With MEAM (force field), we obtain for Fe<sub>7</sub>Co<sub>6</sub>Ni (space group P2/m) (+1% biaxial strain in the (001) plane) an energy relative to the unstrained structure of 1.539 meV per atom and a ⟨σ<sub>∥</sub>⟩ (tension positive) of 2.147 GPa. With PBEsol, we obtain for 2H-SiC (space group P6<sub>3</sub>mc) (-0.5% uniaxial strain along [11-20]) an energy relative to the unstrained structure of 0.395 meV per atom and a tension-positive uniaxial stress of -2.408 GPa. Calculations on Ge<sub>3</sub>Si (space group P3m1) (-3% biaxial strain in the (0001) plane) with PBE yield an energy relative to the unstrained structure of 24.07 meV per atom and a ⟨σ<sub>∥</sub>⟩ (tension positive) of -5.856 GPa. With r²SCAN, we obtain for MgCdZn<sub>4</sub>O<sub>6</sub> (space group Cm) (+3.6% shear strain between [001] and [010]) an energy relative to the unstrained structure of 1.785 meV per atom and a shear stress component of 1.277 GPa.